| Formula | Symmetry | System | Method | Lowest q = 0 optical phonon frequency ν<sub>opt</sub> (minus sign if imaginary) [cm⁻¹] |
|---|---|---|---|---|
| YIn3N4 | R-3m | on the lattice of YSc3N4 | PBEsol | 98.53 |